Computed values

| compound | symmetry | system | method | remark | result |
|---|---|---|---|---|---|
| B2 NiAl | Pm-3m, No. 221 | Re incorporated on the Al sublattice (Re(Al)) | DFT (PBEsol) | not checked against measurements | isotropic elastic dipole (positive for lattice expansion) 3.3 eV |
| ligand-exchange pathway from TaF5 + SiH2Cl2 to TaClF4 + SiH2ClF in the gas phase | - | - | ωB97X-D3(BJ) | - | r_Ta–Cl (new bond in product 1) 2.27 angstrom; MBO of the newly formed Ta–Cl bond in product 1 1.19; charge on Ta in the first product from Hirshfeld population analysis 0.93 e; r(Si–F) for the bond formed in the second product 1.59 angstrom; second-product Mayer bond order for the newly created Si–F bond 1.11; Hirshfeld charge on Si in the second product 0.44 e |
| o-HfO2 | Pca21, No. 29 | interstitial Ca diffusion, path: the lowest for long-range travel along one line, charge +2 | HSE06 hybrid DFT | depends on the cell's size; a rival form or path lies close; not checked against measurements | activation volume for migration (positive when the barrier increases with pressure) 6.1 Å^3; dE_m/dε for in-plane biaxial strain, (001) plane (ε > 0 in tension) -201 meV/%; strain sensitivity of the diffusion (migration) barrier, ∂E_m/∂ε, uniaxial stress along [100], tension positive -158 meV/% |
| InGaZnO4 in the amorphous state | - | O atom (bonded to 2 In, 1 Ga and 1 Zn; 3.37 Å from the defect) at interstitial H (charge +1; as a hydroxyl; nearest metals In at 2.5 Å, In at 2.7 Å, Ga at 2.7 Å, Ga at 2.9 Å and In at 3.1 Å) | r2SCAN meta-GGA | not checked against measurements; a learned potential made the glass; without the cell's charged background, about 0.2 eV higher per unit of positive charge; with the core hole its sign may differ | initial-state ΔBE(O 1s) vs. the O mean in the defect-free film 0.53 eV; ΔE_B(O 1s, initial state) with respect to the same site in the defect-free cell 0.16 eV |
| amorphous indium-gallium oxide (3:1 In:Ga) | - | Ga atom (bonded to 4 O; 3.57 Å from the defect) at an O vacancy (charge +2; the missing O was bonded to 2 In and 1 Ga; nearest metals In at 2.4 Å, In at 2.5 Å, Ga at 3.0 Å, In at 3.2 Å and Ga at 3.4 Å) | r2SCAN meta-GGA | such values missed their lab check; a learned potential made the glass | NQCC C_Q for Ga-71 14.2 MHz; asymmetry parameter η of the electric field gradient tensor 0.31 |
| gas-phase dissociative ionization e⁻ + MoO2(OMe) → MoO(OMe)⁺ + O + 2 e⁻ | - | - | CCSD(T)//ωB97X-D3(BJ) | not checked against measurements; some of this molecule's thresholds have a large triples correction | thermodynamic energy threshold E_thr at 0 K 14.12 eV |
| amorphous In-Ga-Zn oxide (In:Ga:Zn = 3:1:2) | - | In atom (bonded to 6 O; 2.74 Å from the defect) at an O vacancy holding two H (charge +2; as one H on metal and a hydroxyl; the missing O was bonded to 2 In, 1 Ga and 1 Zn; nearest metals In at 2.0 Å, In at 2.2 Å, Ga at 2.2 Å, Zn at 2.9 Å and Ga at 3.4 Å) | r2SCAN meta-GGA | such values missed their lab check, which had only other elements; a learned potential made the glass | nuclear quadrupole interaction constant C_Q(¹¹⁵In) 228 MHz; asymmetry parameter η of the electric field gradient tensor 0.32 |
| bare Cu(111) | - | reaction Ru(EtCp)2 → Ru(EtCp)* + EtCp* (Ru(EtCp)2 = bis(ethylcyclopentadienyl)ruthenium) at a full inhibitor layer of 1-hexyne (bound by BuCCH → C6H9* + ½ H2; 6.1 per nm²), 1.48 nm² cell, gas at 10 Pa | transition-state theory on rev-vdW-DF2//r2SCAN+rVV10 | not checked against measurements; a structure isn't fully relaxed; a surface atom is drawn up, over an unknown barrier; from a constrained structure, not a true saddle; its electronic state is in doubt; the final products' energy is unknown; with estimated vibrations | common logarithm of the net per-site reaction rate in s⁻¹ at 150 °C, competition from other reactions ignored -65.2; common logarithm of the net per-site reaction rate in s⁻¹ at 250 °C, competition from other reactions ignored -52.9; common logarithm of the net per-site reaction rate in s⁻¹ at 350 °C, competition from other reactions ignored -44.4 |
| α-Al2O3 | - | Ti interstitial (Ti(i)) | r2SCAN meta-GGA | this charge state isn't settled | d_min(Ti–O), q = +2 2.02 angstrom; d_min(Ti–O), q = +1 2.08 angstrom |
| reaction Si(SiH3)F2-SiH3 + NH3 (Si-Si cleavage, aqueous, Si cluster model) | - | plus 3 explicit H2O, etchant conc. 1 M, proceeding associatively | PBE0-D3(BJ)/SMD//B3LYP-D4 | this method missed its lab check; the change with temperature is unreliable | log10 of the Eyring rate constant per bond (s⁻¹) at 80 °C and 1 M etchant -3.0 |
| gas-phase reaction Al(tBu)3 + NH3 → Al(tBu)2(NH2) + isobutane | - | - | ωB97M-V//PBE0-D3(BJ) | not checked against measurements | reaction enthalpy at 298 K -129.0 kJ mol⁻¹; reaction free energy at 298 K and 1 bar -139 kJ mol⁻¹; reaction free energy at 500 K and 1 bar -146 kJ mol⁻¹; reaction free energy at 700 K and 1 bar -152 kJ mol⁻¹ |
| amorphous oxide with a metal composition of In:Ga:Zn = 3:1:1 | - | 14 O atoms (those within 4 Å of the defect) at an O vacancy (charge +2; the missing O was bonded to 2 In and 2 Zn; nearest metals In at 2.0 Å, Zn at 2.3 Å, Zn at 2.3 Å, In at 3.0 Å and Zn at 3.4 Å) | r2SCAN meta-GGA | not checked against measurements; a learned potential made the glass; includes a lasting rearrangement of the glass; without the cell's charged background, about 0.2 eV higher per unit of positive charge | average O 1s XPS binding-energy shift (initial-state approximation, referenced to the same atoms without the defect) 0.28 eV |